First-principles data

r2SCAN+rVV10 gives AsTe2 in #5 a cell volume per atom of 32 Å3/atom.

r2SCAN+U predicts that CaAgMo2O8 (calcium silver molybdenum oxide) in #4 has a cell volume per atom of 13 Å3/atom.

r2SCAN predicts that Ti2IrBe in F-43m has a cell volume per atom of 14 Å3/atom.

r2SCAN predicts that Ba2CeBiO6 in P-1 has a cell volume per atom of 17 Å3/atom.

r2SCAN+rVV10 predicts that YHf2O5Cl in #14 has a cell volume per atom of 13 Å3/atom.

r2SCAN+rVV10 gives ordered Ga0.5Al1.5Te3 in #6 a cell volume per atom of 33 Å3/atom.

r2SCAN gives RaHfSe3 (radium hafnium selenide) in #62 a cell volume per atom of 30 Å3/atom.

PBEsol predicts that CsPtCu5P2 in P4/mmm has a cell volume per atom of 18 Å3/atom.

r2SCAN predicts that Al2W3N6 (aluminum tungsten nitride) in #63 has a cell volume per atom of 10 Å3/atom.

HSE06 gives KCu2PO4 in #140 a cell volume per atom of 17 Å3/atom.

r2SCAN+rVV10 gives TiTa2Si6 (titanium tantalum silicide) in #63 a cell volume per atom of 15 Å3/atom.

r2SCAN+rVV10 gives CsSrSb (cesium strontium antimonide) in #129 a cell volume per atom of 47 Å3/atom.

r2SCAN+rVV10 predicts that Ba3SrAg8Si4S16 in #22 has a cell volume per atom of 22 Å3/atom.

r2SCAN+rVV10 gives Ba2C3 (barium carbide) in #12 a cell volume per atom of 20 Å3/atom.

r2SCAN gives Cs2Na2SnSi11As10P2 in #6 a cell volume per atom of 28 Å3/atom.

r2SCAN gives Ba3SrHf4O12 (barium strontium hafnium oxide) in #229 (nonmagnetic calculation) a cell volume per atom of 14 Å3/atom.